Relaxed structures from a DFT study of Gd on Sn's site in Zn2SnO4 (P4122)

They can include metastable forms and reference structures, such as a clean host or a free molecule. Learned potentials proposed many of the starting structures, and made any amorphous part.

A periodic cell (GdO64Sn15Zn32, charge -1), relaxed in r2SCAN:
112
Lattice="6.133 6.133 -8.6148 6.133 -6.133 -8.6148 -6.133 6.133 -8.6148" pbc="T T T"
Zn 4.766 6.141 -23.701
O 6.054 4.558 -23.616
O 4.547 3.219 -21.629
O 4.563 6.084 -21.597
O 7.704 3.207 -21.46
Zn 6.127 4.765 -21.537
O 2.93 4.566 -19.469
O 6.192 4.579 -19.451
Sn 7.552 3.07 -19.39
O 6.175 1.571 -19.349
O 9.043 1.585 -19.305
O 2.937 7.712 -19.301
Zn 4.585 4.552 -18.292
O 7.715 0.071 -17.292
O 7.724 2.941 -17.322
O 1.454 2.98 -17.346
O 1.56 6.187 -17.287
O 1.573 9.027 -17.315
O 10.682 0.069 -17.174
Gd 3.066 1.282 -17.233
Zn 6.127 1.389 -17.224
Sn 9.2 1.447 -17.232
O 4.571 6.187 -17.178
Sn 3.065 7.544 -17.234
O 4.677 2.981 -17.122
Zn 1.543 4.551 -16.176
Zn 1.509 10.66 -16.157
Zn 7.685 4.571 -16.144
O 9.354 1.584 -15.159
O 3.197 7.713 -15.165
Zn 4.799 0.015 -15.057
O -0.042 1.571 -15.117
O 6.11 1.581 -15.108
Sn -1.42 3.068 -15.076
Sn 4.712 3.073 -15.078
Zn -1.386 6.132 -15.08
Zn 4.753 6.133 -15.079
O -0.073 7.704 -15.132
Sn -1.454 9.202 -15.076
O 3.185 -1.58 -15.005
O 6.088 -1.587 -14.993
O 9.328 -1.57 -14.997
O 3.274 1.582 -15.007
O -0.061 4.578 -15.014
O 3.2 4.565 -14.997
O 6.085 4.585 -15
Zn 1.594 1.571 -13.988
Zn 7.718 1.57 -13.994
Zn 1.552 7.694 -14.006
O 4.529 -2.928 -13.019
O 4.572 -0.07 -12.959
O -1.573 3.206 -13.006
O 4.576 3.24 -12.995
O -1.562 6.076 -12.987
O 4.556 6.092 -12.984
O 7.688 -2.894 -12.858
Sn 3.06 -1.427 -12.932
Zn 6.137 -1.371 -12.923
Sn 9.194 -1.423 -12.922
O 1.562 -0.057 -12.864
O 7.708 -0.041 -12.866
Sn -3.061 4.705 -12.918
Sn 3.07 4.71 -12.93
Zn 0.005 4.765 -12.926
Zn 6.127 4.761 -12.926
O 1.569 6.085 -12.869
O 1.584 3.218 -12.837
O 7.735 3.205 -12.831
Zn 4.592 1.576 -11.871
Zn -1.595 7.704 -11.864
Zn 4.545 7.704 -11.857
Zn -1.551 1.56 -11.844
O 2.924 -1.579 -10.859
O 6.179 -1.549 -10.85
O 6.177 4.544 -10.858
O 2.936 4.564 -10.855
Sn 7.552 -3.061 -10.775
Zn 1.385 -0.002 -10.771
Zn 7.511 -0.001 -10.771
Sn 1.453 3.068 -10.775
Sn 7.574 3.071 -10.766
O -3.185 4.552 -10.846
O 0.079 4.557 -10.849
Zn 1.365 6.141 -10.765
O -3.275 7.715 -10.845
O 6.154 -4.553 -10.745
O 0.073 1.57 -10.717
O 2.942 1.581 -10.689
O 6.198 1.569 -10.72
Zn 4.579 -1.562 -9.706
Zn -1.509 4.525 -9.693
Zn 4.588 4.593 -9.692
O 1.57 0.059 -8.67
O 1.581 2.933 -8.704
O -4.761 6.043 -8.727
Zn 6.136 -4.743 -8.628
O 4.562 0.059 -8.565
Zn 0.001 1.369 -8.614
Sn 3.067 1.436 -8.617
Zn 6.132 1.37 -8.619
O 4.542 -3.193 -8.53
O -1.573 2.892 -8.534
O 4.553 2.932 -8.533
O -1.374 6.042 -8.51
Zn 1.542 4.595 -7.546
O -0.066 1.57 -6.515
O 3.192 1.58 -6.546
Sn -1.441 3.073 -6.468
O 3.209 -1.58 -6.377
Zn 1.541 1.575 -5.366
O 1.56 -0.07 -4.278
Zn 1.334 0.013 -2.18

A periodic cell (GdO64Sn15Zn32, charge +1), relaxed in r2SCAN:
112
Lattice="6.133 6.133 -8.6148 6.133 -6.133 -8.6148 -6.133 6.133 -8.6148" pbc="T T T"
Zn 4.807 6.146 -23.723
O 4.566 3.22 -21.644
Sn 3.089 4.72 -21.566
O 4.596 6.083 -21.63
Zn 6.147 4.75 -21.545
O 7.703 3.181 -21.431
Zn 4.578 7.675 -20.471
O 2.847 1.614 -19.451
O 2.933 4.543 -19.489
O 6.193 4.576 -19.453
Sn 7.54 3.062 -19.378
O 9.031 1.568 -19.289
O 2.937 7.697 -19.309
O 6.12 1.571 -19.245
Zn 4.601 4.624 -18.324
O 1.322 3.073 -17.402
O 7.633 0.103 -17.254
O 7.747 2.96 -17.304
O 1.558 6.183 -17.31
O 1.578 9 -17.33
O 10.754 0.106 -17.208
Sn 9.191 1.423 -17.228
Gd 3.038 1.739 -17.206
O 4.571 6.178 -17.155
Sn 3.066 7.529 -17.233
Zn 6.231 1.592 -17.143
O 4.78 3.052 -17.063
Zn 1.521 4.636 -16.134
Zn 1.603 10.484 -16.027
O 0.017 1.575 -15.226
O 9.367 1.568 -15.17
O 3.195 7.695 -15.156
O 5.991 -1.502 -15.091
O 6.055 1.518 -15.128
Sn -1.408 3.064 -15.084
Zn 4.756 6.132 -15.064
Zn -1.374 6.151 -15.077
O -0.054 7.716 -15.135
Sn -1.436 9.211 -15.093
O 9.349 -1.554 -15.026
Zn 4.625 0.026 -14.996
O 3.287 1.607 -14.982
Sn 4.757 3.093 -14.968
O 3.196 4.535 -14.976
O -0.067 4.581 -15.004
O 6.108 4.597 -14.958
O -0.042 10.701 -15.048
O 3.2 -1.636 -14.891
Zn 7.713 1.552 -14.01
Zn 1.555 7.676 -13.992
Zn 1.581 1.555 -13.945
O 4.579 -2.948 -12.979
Zn 6.14 -1.329 -12.985
O -1.57 3.181 -13.032
O -1.579 6.058 -12.989
O 4.544 6.084 -12.965
O 7.687 -2.874 -12.929
Sn 3.081 -1.463 -12.852
O 1.575 -0.079 -12.853
O 4.556 -0.067 -12.926
O 7.719 -0.048 -12.886
O 7.685 3.188 -12.869
O 4.582 3.26 -12.918
Sn 3.043 4.717 -12.899
Zn -0.017 4.756 -12.914
Zn 6.124 4.809 -12.861
O 1.564 3.22 -12.816
O 1.539 6.082 -12.836
Zn -1.592 7.69 -11.888
Zn 4.564 1.563 -11.828
Zn 4.55 7.684 -11.839
O -3.198 4.497 -10.957
Sn 7.511 -3.036 -10.879
O 6.155 -1.535 -10.895
O 2.911 -1.591 -10.812
Zn 1.368 0.013 -10.767
Zn 7.505 0.002 -10.787
Sn 1.435 3.076 -10.753
Sn 7.57 3.054 -10.792
O 0.043 4.568 -10.8
O 2.916 4.579 -10.823
O 6.276 4.636 -10.754
O 6.211 -4.614 -10.725
O 0.053 1.581 -10.712
O 2.919 1.585 -10.681
O 6.191 1.573 -10.725
Zn 1.33 6.144 -10.743
Zn -1.601 4.354 -9.817
Zn 4.581 -1.515 -9.702
Zn 4.598 4.584 -9.703
Zn 6.006 -4.531 -8.722
O 1.563 0.077 -8.671
O 1.576 2.941 -8.687
O 4.571 0.079 -8.561
Zn -0.003 1.376 -8.608
Sn 3.066 1.446 -8.617
Zn 6.135 1.384 -8.625
O -3.822 5.747 -8.65
O -2.301 5.76 -8.589
O 4.502 -3.168 -8.542
O -1.577 2.866 -8.519
O 4.556 2.943 -8.545
Zn 1.552 -1.52 -7.534
Zn 1.534 4.583 -7.53
O 3.213 1.586 -6.552
O -0.059 1.569 -6.509
O 3.219 -1.591 -6.42
Sn -1.437 3.051 -6.442
Zn 1.568 1.563 -5.405
Sn 3.052 -1.463 -4.381
O 1.577 -0.064 -4.303
Zn 1.518 0.029 -2.234

A periodic cell (GdO64Sn15Zn32, atomic moments summing to 0.9 μB), relaxed in r2SCAN with forces of up to 0.24 eV/Å left:
112
Lattice="6.133 6.133 -8.6148 6.133 -6.133 -8.6148 -6.133 6.133 -8.6148" pbc="T T T"
Zn 4.763 6.142 -23.698
O 6.051 4.561 -23.617
O 4.544 3.219 -21.629
O 4.563 6.085 -21.597
O 7.7 3.206 -21.46
Zn 6.125 4.764 -21.537
O 2.927 4.553 -19.47
O 6.193 4.577 -19.454
Sn 7.551 3.07 -19.393
O 6.169 1.569 -19.338
O 9.041 1.584 -19.304
O 2.938 7.711 -19.3
Zn 4.59 4.56 -18.296
O 7.711 0.074 -17.287
O 7.719 2.941 -17.319
O 1.446 2.981 -17.35
O 1.561 6.187 -17.293
O 1.573 9.03 -17.32
O 10.684 0.073 -17.179
Gd 3.066 1.296 -17.233
Zn 6.143 1.408 -17.219
Sn 9.197 1.452 -17.234
O 4.571 6.186 -17.172
Sn 3.067 7.545 -17.231
O 4.685 2.982 -17.118
Zn 1.539 4.559 -16.172
Zn 1.499 10.651 -16.155
O 9.356 1.584 -15.164
O 3.193 7.711 -15.163
O -0.038 1.569 -15.129
O 6.11 1.581 -15.107
Sn -1.419 3.071 -15.07
Sn 4.717 3.075 -15.072
Zn -1.386 6.133 -15.082
Zn 4.749 6.14 -15.078
O -0.075 7.705 -15.132
Sn -1.458 9.201 -15.076
O 3.184 -1.57 -15.01
O 6.079 -1.571 -14.991
O 9.327 -1.565 -14.997
Zn 4.792 0.017 -15.044
O 3.286 1.566 -14.99
O -0.061 4.578 -15.011
O 3.202 4.554 -14.998
O 6.091 4.59 -14.994
Zn 1.585 1.569 -13.979
Zn 7.722 1.565 -13.991
Zn 1.546 7.694 -14.006
O 4.53 -2.925 -13.023
O 4.582 -0.075 -12.963
O -1.568 3.204 -13.003
O 4.588 3.239 -12.988
O -1.565 6.074 -12.987
O 4.563 6.084 -12.987
O 7.677 -2.895 -12.864
Sn 3.053 -1.435 -12.931
Zn 6.139 -1.395 -12.918
Sn 9.196 -1.423 -12.925
O 1.565 -0.058 -12.864
O 7.702 -0.049 -12.864
Sn -3.053 4.697 -12.92
Sn 3.069 4.71 -12.928
Zn 6.126 4.737 -12.933
Zn 0.007 4.764 -12.926
O 1.569 6.085 -12.869
O 1.589 3.219 -12.837
O 7.735 3.207 -12.829
Zn 4.594 1.571 -11.858
Zn -1.587 7.702 -11.875
Zn 4.541 7.698 -11.862
Zn -1.546 1.559 -11.843
O 2.924 -1.579 -10.86
O 6.173 -1.543 -10.856
O 2.937 4.568 -10.856
O 6.185 4.562 -10.86
O -3.288 7.696 -10.861
Sn 7.546 -3.059 -10.781
Zn 1.385 0 -10.769
Zn 7.515 0.006 -10.772
Sn 1.457 3.067 -10.774
Sn 7.582 3.072 -10.765
O -3.182 4.562 -10.841
O 0.082 4.561 -10.848
Zn 1.369 6.143 -10.769
O 6.155 -4.555 -10.746
O 0.074 1.571 -10.716
O 2.944 1.579 -10.691
O 6.201 1.577 -10.718
Zn 4.572 -1.555 -9.702
Zn -1.498 4.516 -9.694
Zn 4.582 4.586 -9.691
O 1.57 0.061 -8.671
O 1.579 2.933 -8.705
O -4.788 6.039 -8.744
Zn 6.121 -4.726 -8.634
O 4.562 0.06 -8.565
Zn 0.002 1.372 -8.616
Sn 3.066 1.439 -8.618
Zn 6.13 1.373 -8.617
O 4.545 -3.195 -8.53
O -1.573 2.896 -8.531
O 4.554 2.933 -8.531
O -1.348 6.04 -8.494
Zn 1.56 -1.552 -7.531
Zn 1.548 4.587 -7.546
O -0.068 1.576 -6.516
O 3.19 1.579 -6.546
Sn -1.45 3.07 -6.471
O 3.209 -1.579 -6.375
Zn 1.541 1.569 -5.379
O 1.55 -0.076 -4.273
Zn 1.341 0.014 -2.193

A periodic cell (GdO160Sn39Zn80, charge -1), relaxed in r2SCAN:
280
Lattice="6.133 12.266 -8.6148 6.133 12.266 8.6148 12.266 -6.133 -8.6148" pbc="T T T"
Zn 17.034 6.135 -15.079
O 18.352 7.699 -15.11
O 16.807 3.198 -12.995
O 16.827 6.073 -12.971
O 16.825 9.339 -13.003
Sn 15.328 4.701 -12.922
O 13.829 6.075 -12.868
Zn 18.402 10.891 -12.92
O 13.856 9.33 -12.848
O 19.971 9.354 -12.823
Zn 16.85 7.695 -11.852
O 15.187 4.558 -10.851
O 12.342 10.68 -10.855
O 15.199 10.683 -10.858
Zn 13.643 -0.008 -10.765
Sn 13.697 3.062 -10.772
O 12.324 4.564 -10.823
Zn 13.641 6.128 -10.768
Sn 13.711 9.189 -10.779
Sn 19.833 9.205 -10.763
O 18.458 10.705 -10.815
Zn 19.779 12.269 -10.768
O 12.323 1.566 -10.716
O 15.192 1.581 -10.686
O 12.329 7.694 -10.718
O 15.201 7.704 -10.687
O 18.46 7.702 -10.71
O 18.46 13.836 -10.716
O 21.332 13.85 -10.686
Zn 10.707 4.568 -9.696
Zn 16.834 4.58 -9.697
Zn 10.755 10.658 -9.691
Zn 16.836 10.715 -9.697
O 13.719 -3.15 -8.726
O 13.829 0.069 -8.667
O 13.842 2.929 -8.701
O 13.833 6.193 -8.669
O 7.709 9.021 -8.698
O 13.844 9.062 -8.705
O 7.507 12.168 -8.723
O 13.857 12.327 -8.679
O 19.972 12.33 -8.669
O 19.979 15.194 -8.7
Zn 12.271 -4.75 -8.622
O 10.702 0.054 -8.561
Zn 12.267 1.373 -8.615
Sn 15.332 1.431 -8.617
O 10.705 6.175 -8.558
O 16.831 6.194 -8.561
Sn 9.203 7.544 -8.615
Zn 12.267 7.506 -8.612
Zn 18.399 7.511 -8.611
Sn 15.332 7.569 -8.615
O 16.842 12.33 -8.566
Zn 12.261 13.65 -8.605
Zn 18.405 13.643 -8.614
Sn 15.34 13.704 -8.623
Sn 21.473 13.705 -8.619
O 10.69 2.923 -8.531
O 10.697 9.021 -8.527
O 16.82 9.064 -8.535
O 10.892 12.17 -8.501
O 16.831 15.197 -8.537
Zn 13.815 -1.575 -7.557
Zn 7.687 4.563 -7.542
Zn 13.82 4.571 -7.544
Zn 7.646 10.655 -7.531
Zn 13.807 10.717 -7.545
Zn 19.956 10.712 -7.537
Zn 19.955 16.839 -7.542
O 9.344 -4.556 -6.538
Sn 10.846 -3.067 -6.46
Zn 10.892 -0.003 -6.461
O 9.34 1.574 -6.547
O 12.206 1.567 -6.513
O 15.468 1.581 -6.548
Sn 10.833 3.065 -6.462
Zn 10.889 6.13 -6.457
Zn 17.023 6.136 -6.461
O 6.071 7.697 -6.512
O 9.34 7.698 -6.542
O 12.203 7.692 -6.509
O 15.469 7.712 -6.548
O 18.338 7.705 -6.515
Sn 4.689 9.192 -6.451
Sn 10.829 9.2 -6.46
Sn 16.962 9.205 -6.465
Zn 17.017 12.27 -6.464
O 12.242 13.84 -6.488
O 15.483 13.844 -6.548
O 18.343 13.836 -6.517
O 21.601 13.841 -6.547
Sn 10.845 15.333 -6.454
Sn 16.967 15.334 -6.466
Zn 17.019 18.397 -6.462
O 9.34 -1.58 -6.379
O 12.207 -1.558 -6.395
O 9.336 4.55 -6.378
O 12.207 4.564 -6.407
O 15.466 4.555 -6.383
O 6.056 10.685 -6.371
O 9.321 10.672 -6.379
O 12.231 10.666 -6.362
O 15.464 10.69 -6.38
O 18.333 10.708 -6.419
Zn 10.941 12.271 -6.435
O 9.407 13.843 -6.379
O 12.22 16.849 -6.375
O 15.47 16.82 -6.379
O 18.34 16.835 -6.409
O 21.595 16.816 -6.373
Zn 7.691 1.552 -5.39
Zn 13.828 1.553 -5.39
Zn 7.694 7.687 -5.389
Zn 13.824 7.69 -5.389
Zn 7.722 13.837 -5.364
Zn 13.846 13.82 -5.377
Zn 19.958 13.823 -5.388
Zn 19.962 19.952 -5.394
O 10.702 -0.057 -4.359
O 4.559 3.216 -4.402
O 10.689 3.206 -4.392
O 16.814 3.202 -4.402
O 4.565 6.077 -4.366
O 10.696 6.067 -4.358
O 16.825 6.072 -4.372
O 10.675 9.326 -4.388
O 16.81 9.337 -4.4
O 16.828 12.211 -4.369
O 10.713 15.505 -4.363
O 16.825 15.473 -4.393
O 16.832 18.337 -4.362
O 10.696 18.353 -4.357
Zn 6.139 -1.38 -4.317
Sn 9.204 -1.433 -4.311
O 7.704 -0.062 -4.258
Sn 9.193 4.694 -4.308
Sn 15.331 4.698 -4.311
Zn 6.128 4.757 -4.308
Zn 12.264 4.756 -4.307
O 7.698 6.072 -4.257
O 13.83 6.073 -4.256
Sn 9.195 10.833 -4.312
Sn 15.333 10.83 -4.307
Zn 6.127 10.89 -4.296
Zn 12.273 10.872 -4.294
Zn 18.399 10.897 -4.316
O 10.715 12.182 -4.33
O 19.969 12.219 -4.256
Sn 9.201 16.97 -4.308
Zn 12.262 17.03 -4.297
Sn 15.331 16.964 -4.308
Zn 18.398 17.022 -4.308
O 13.833 -0.052 -4.247
O 7.711 3.199 -4.23
O 13.842 3.204 -4.226
O 7.708 9.331 -4.222
O 13.849 9.327 -4.215
O 19.949 9.372 -4.246
O 7.693 12.203 -4.238
O 13.839 12.204 -4.243
O 13.857 15.466 -4.216
O 19.971 15.472 -4.225
O 13.836 18.341 -4.248
Zn 4.542 1.561 -3.248
Zn 10.71 1.561 -3.234
Zn 4.572 7.683 -3.225
Zn 10.706 7.688 -3.232
Zn 16.823 7.691 -3.244
Zn 10.711 13.833 -3.248
Zn 16.845 13.825 -3.237
Zn 10.717 19.966 -3.234
Zn 16.845 19.959 -3.236
O 2.859 1.577 -2.229
Sn 7.553 3.06 -2.158
Sn 13.702 3.069 -2.156
O 2.931 4.564 -2.237
O 6.194 4.57 -2.219
O 9.057 4.551 -2.241
O 12.325 4.568 -2.209
O 15.195 4.556 -2.238
Zn 7.506 6.127 -2.153
Zn 13.644 6.133 -2.153
Sn 7.564 9.197 -2.156
Sn 19.82 9.202 -2.155
O 6.19 10.698 -2.202
O 9.058 10.683 -2.236
O 12.329 10.693 -2.198
O 15.195 10.683 -2.234
O 18.444 10.716 -2.238
Zn 7.512 12.266 -2.153
Zn 13.644 12.263 -2.153
Sn 13.701 15.329 -2.152
O 9.059 16.832 -2.232
O 12.333 16.834 -2.196
O 15.197 16.818 -2.236
Zn 13.646 18.4 -2.154
Sn 13.707 21.467 -2.151
Zn 7.498 -0.004 -2.149
O 6.18 1.56 -2.118
O 9.061 1.579 -2.08
O 6.192 7.697 -2.098
O 9.058 7.705 -2.069
O 12.321 7.697 -2.1
O 15.184 7.703 -2.067
O 18.422 7.709 -2.124
Sn 13.702 9.194 -2.149
O 9.064 13.849 -2.069
O 12.325 13.831 -2.099
O 15.199 13.842 -2.07
O 12.331 19.963 -2.101
O 15.2 19.967 -2.071
Zn 4.589 4.556 -1.052
Zn 10.701 4.577 -1.087
Zn 16.857 4.587 -1.075
Zn 10.702 10.71 -1.084
Zn 16.854 10.699 -1.079
Zn 10.706 16.845 -1.084
O 7.733 2.931 -0.093
O 7.698 6.188 -0.052
O 13.822 6.192 -0.051
O 7.709 9.057 -0.084
O 13.835 9.055 -0.078
O 7.699 12.325 -0.054
O 13.833 12.321 -0.054
O 7.71 15.196 -0.08
O 13.847 15.185 -0.082
O 13.834 18.442 -0.053
Gd 3.066 1.285 0.004
Zn 6.132 7.506 0.001
Zn 12.26 7.509 -0.002
Sn 9.196 7.561 0
Sn 15.327 7.565 0.006
Zn 12.266 13.64 -0.002
Sn 9.199 13.701 0.001
Sn 15.336 13.692 -0.003
Zn 12.271 19.772 0.001
O 4.68 2.981 0.117
O 4.569 6.202 0.053
O 10.697 6.189 0.052
O 16.81 6.191 0.065
O 4.55 9.065 0.077
O 10.683 9.059 0.082
O 16.798 9.063 0.091
O 10.697 12.324 0.054
O 10.687 15.196 0.082
O 10.704 18.46 0.051
O 10.691 21.332 0.089
Zn 7.676 4.565 1.076
Zn 7.689 10.704 1.074
Zn 13.826 10.703 1.075
O 6.072 7.701 2.099
O 9.34 7.706 2.068
O 12.204 7.697 2.099
Sn 4.694 9.198 2.146
O 9.333 13.847 2.071
O 12.205 13.832 2.095
O 3.203 4.564 2.242
Zn 4.754 6.127 2.151
Sn 10.831 9.199 2.152
O 6.068 10.696 2.197
O 9.335 10.681 2.236
O 12.208 10.697 2.201
Zn 10.885 12.264 2.154
Sn 10.829 15.334 2.152
O 9.338 16.828 2.235
O 12.207 16.831 2.203
Zn 10.887 18.395 2.152
Zn 7.692 7.684 3.225
Zn 7.686 13.834 3.251
O 10.69 9.333 4.219
O 10.705 12.198 4.239
Sn 9.201 10.832 4.312
Zn 6.128 10.873 4.294
O 7.683 12.184 4.333
Sn 9.196 16.967 4.312
O 7.724 9.324 4.39
O 6.17 10.668 6.363
O 9.08 10.674 6.381
Zn 7.459 12.275 6.438

A periodic cell (GdO160Sn39Zn80, charge +1), relaxed in r2SCAN:
280
Lattice="6.133 12.266 -8.6148 6.133 12.266 8.6148 12.266 -6.133 -8.6148" pbc="T T T"
O 18.399 7.719 -15.202
Zn 17.073 6.14 -15.096
O 16.835 3.213 -13.017
O 16.859 6.078 -12.999
O 16.811 9.329 -12.99
Sn 15.346 4.71 -12.937
O 13.843 6.076 -12.873
Zn 18.383 10.898 -12.898
O 13.833 9.336 -12.835
O 19.964 9.341 -12.823
Zn 16.839 7.675 -11.835
O 15.199 4.56 -10.867
Zn 13.642 0.005 -10.777
Sn 13.708 3.067 -10.785
O 12.332 4.562 -10.836
Zn 13.64 6.129 -10.773
Sn 13.7 9.19 -10.766
Sn 19.824 9.199 -10.755
O 12.308 10.687 -10.808
O 15.169 10.696 -10.838
O 18.451 10.7 -10.813
Zn 19.773 12.265 -10.762
O 12.329 1.57 -10.726
O 15.2 1.579 -10.692
O 12.319 7.699 -10.715
O 15.19 7.706 -10.684
O 18.454 7.695 -10.71
O 18.457 13.832 -10.711
O 21.328 13.842 -10.689
Zn 10.663 10.467 -9.823
Zn 10.719 4.546 -9.703
Zn 16.831 4.58 -9.695
Zn 16.83 10.697 -9.698
O 13.594 -3.063 -8.775
Zn 12.128 -4.511 -8.701
O 13.83 0.08 -8.681
O 13.842 2.938 -8.71
O 13.832 6.189 -8.672
O 7.716 8.98 -8.709
O 13.838 9.068 -8.694
O 19.972 12.327 -8.668
O 13.768 12.378 -8.651
O 19.983 15.188 -8.697
O 10.708 0.058 -8.559
Zn 12.262 1.394 -8.621
Sn 15.331 1.454 -8.619
O 10.715 6.146 -8.552
O 16.827 6.192 -8.562
Sn 9.208 7.499 -8.614
Zn 12.269 7.489 -8.609
Zn 18.395 7.508 -8.611
Sn 15.328 7.565 -8.613
O 8.446 11.861 -8.641
O 9.967 11.873 -8.587
O 16.824 12.314 -8.571
Zn 18.408 13.635 -8.612
Sn 15.352 13.697 -8.635
Sn 21.474 13.701 -8.623
O 10.692 2.915 -8.53
O 10.692 8.983 -8.518
O 16.813 9.058 -8.536
Zn 12.385 13.87 -8.533
O 16.837 15.185 -8.539
Zn 13.771 -1.481 -7.514
Zn 7.692 4.545 -7.539
Zn 13.822 4.572 -7.541
Zn 13.794 10.725 -7.54
Zn 19.954 10.705 -7.545
Zn 19.964 16.823 -7.535
Zn 7.745 10.461 -7.403
O 15.465 13.846 -6.563
O 21.611 13.846 -6.554
O 9.361 -4.569 -6.535
Zn 10.87 0.002 -6.454
O 9.34 1.566 -6.545
O 12.207 1.556 -6.514
O 15.469 1.579 -6.545
Sn 10.836 3.059 -6.459
Zn 10.894 6.118 -6.451
Zn 17.021 6.128 -6.465
O 6.084 7.705 -6.517
O 9.338 7.689 -6.54
O 12.215 7.69 -6.506
O 15.47 7.704 -6.545
O 18.33 7.7 -6.52
Sn 4.701 9.197 -6.471
Sn 16.956 9.198 -6.469
O 12.135 10.751 -6.457
Zn 17 12.267 -6.472
O 12.193 13.785 -6.514
O 18.337 13.822 -6.519
Sn 16.973 15.33 -6.468
Zn 17.025 18.389 -6.463
Sn 10.827 -3.065 -6.434
O 9.325 -1.583 -6.36
O 12.186 -1.558 -6.374
O 9.338 4.54 -6.377
O 12.213 4.556 -6.401
O 15.47 4.551 -6.374
Sn 10.838 9.175 -6.439
O 6.096 10.691 -6.426
O 15.447 10.682 -6.386
O 18.32 10.708 -6.433
Zn 10.779 12.283 -6.355
O 9.422 13.852 -6.372
Sn 10.886 15.352 -6.359
O 15.48 16.818 -6.377
O 18.348 16.826 -6.412
O 21.63 16.835 -6.394
O 9.343 10.623 -6.269
O 12.24 16.856 -6.344
Zn 7.693 1.544 -5.396
Zn 13.823 1.559 -5.385
Zn 7.695 7.672 -5.376
Zn 13.832 7.679 -5.386
Zn 13.847 13.807 -5.38
Zn 19.963 13.827 -5.4
Zn 19.964 19.953 -5.386
Zn 7.709 13.81 -5.332
O 4.557 3.207 -4.402
O 10.691 3.193 -4.39
O 16.834 3.213 -4.383
O 4.574 6.08 -4.369
O 10.704 6.059 -4.358
O 16.839 6.066 -4.357
O 10.721 9.312 -4.36
O 16.813 9.331 -4.398
Zn 18.395 10.936 -4.363
O 16.809 12.217 -4.383
O 16.827 15.463 -4.4
O 10.681 18.347 -4.362
O 16.842 18.326 -4.368
Zn 6.124 -1.387 -4.316
Sn 9.181 -1.43 -4.293
O 10.681 -0.062 -4.349
O 13.821 -0.057 -4.251
Sn 9.205 4.685 -4.311
Zn 12.273 4.747 -4.305
Sn 15.334 4.695 -4.306
Zn 6.136 4.758 -4.324
O 7.706 6.06 -4.254
O 19.951 9.373 -4.297
Sn 15.328 10.825 -4.314
Zn 6.145 10.874 -4.3
Zn 12.269 10.876 -4.305
O 10.704 12.18 -4.287
O 13.822 12.194 -4.262
O 19.979 12.22 -4.259
O 10.709 15.503 -4.317
Sn 9.184 16.97 -4.296
Sn 15.339 16.953 -4.308
Zn 18.41 17.016 -4.317
Zn 12.267 17.064 -4.262
O 7.674 -0.056 -4.231
O 7.706 3.188 -4.23
O 13.851 3.201 -4.219
O 13.84 6.07 -4.248
O 7.711 9.314 -4.2
O 13.834 9.335 -4.231
Sn 9.216 10.793 -4.228
O 7.71 12.177 -4.232
O 13.849 15.456 -4.227
O 19.993 15.475 -4.241
O 13.851 18.341 -4.243
Zn 4.545 1.546 -3.267
Zn 10.709 1.557 -3.228
Zn 4.579 7.699 -3.243
Zn 10.709 7.663 -3.215
Zn 16.819 7.681 -3.246
Zn 10.704 13.824 -3.195
Zn 16.845 13.826 -3.239
Zn 16.843 19.938 -3.247
Zn 10.703 19.962 -3.236
Sn 19.777 9.226 -2.254
O 18.417 10.728 -2.281
O 2.841 1.595 -2.217
Sn 7.562 3.059 -2.172
O 2.93 4.537 -2.242
O 9.062 4.539 -2.246
O 6.204 4.568 -2.232
O 12.333 4.564 -2.207
O 15.213 4.554 -2.231
Zn 7.523 6.129 -2.157
Zn 13.654 6.124 -2.156
Sn 13.695 9.191 -2.156
O 6.187 10.689 -2.201
O 9.053 10.662 -2.184
O 12.329 10.691 -2.198
O 15.186 10.683 -2.246
Zn 13.641 12.257 -2.154
Sn 13.706 15.324 -2.156
O 9.05 16.824 -2.228
O 12.337 16.833 -2.193
O 15.202 16.806 -2.241
Zn 13.655 18.393 -2.151
Sn 13.7 21.445 -2.172
Zn 7.46 0.004 -2.133
O 9.037 1.562 -2.08
Sn 13.704 3.064 -2.15
O 6.182 7.68 -2.093
O 9.055 7.696 -2.066
O 12.335 7.681 -2.098
O 15.2 7.711 -2.06
O 18.468 7.658 -2.102
Sn 7.549 9.181 -2.134
Zn 7.499 12.257 -2.139
O 9.05 13.84 -2.066
O 12.334 13.826 -2.094
O 15.199 13.832 -2.074
O 12.322 19.961 -2.11
O 15.205 19.961 -2.072
O 6.128 1.576 -2.024
Zn 4.616 4.635 -1.094
Zn 10.708 4.568 -1.087
Zn 16.87 4.599 -1.078
Zn 10.726 10.697 -1.057
Zn 16.831 10.74 -1.102
Zn 10.705 16.84 -1.082
O 7.771 2.973 -0.09
O 7.692 6.189 -0.055
O 13.844 6.172 -0.053
O 7.704 9.041 -0.072
O 13.83 9.048 -0.083
O 13.839 12.314 -0.055
O 7.707 15.188 -0.075
O 13.848 15.177 -0.086
O 13.83 18.418 -0.059
Gd 3.043 1.72 0.02
O 10.699 6.178 0.05
O 16.897 6.251 0.035
Zn 6.131 7.51 0.009
Zn 12.265 7.489 -0.012
Sn 9.201 7.553 0.001
Sn 15.309 7.561 0.017
O 7.696 12.325 -0.05
Zn 12.273 13.636 -0.001
Sn 9.2 13.695 0
Sn 15.336 13.69 -0.003
O 10.707 18.46 0.049
Zn 12.276 19.759 -0.006
O 4.558 6.205 0.066
O 10.697 9.038 0.073
O 4.555 9.068 0.084
O 16.748 9.112 0.097
O 10.704 12.325 0.051
O 10.688 15.191 0.075
O 10.698 21.339 0.073
O 4.78 3.047 0.161
Zn 7.7 4.606 1.1
Zn 7.679 10.699 1.061
Zn 13.825 10.698 1.069
O 6.067 7.691 2.102
O 9.348 7.696 2.067
O 12.224 7.681 2.089
Sn 10.854 9.179 2.135
Zn 10.898 12.262 2.143
O 9.346 13.84 2.067
O 12.208 13.831 2.096
Sn 10.835 15.334 2.142
Zn 10.896 18.401 2.144
O 3.194 4.527 2.24
Zn 4.747 6.132 2.158
Sn 4.701 9.2 2.155
O 6.072 10.698 2.2
O 9.35 10.664 2.189
O 12.212 10.691 2.201
O 9.343 16.826 2.225
O 12.209 16.831 2.203
Zn 7.694 7.676 3.217
Zn 7.695 13.824 3.202
O 10.692 9.318 4.2
Sn 9.187 10.796 4.232
O 10.689 12.182 4.237
Zn 6.132 10.884 4.309
O 7.698 12.185 4.297
Sn 9.208 16.975 4.293
O 7.68 9.319 4.365
O 9.062 10.627 6.273
Zn 7.627 12.287 6.366
O 6.269 10.756 6.462
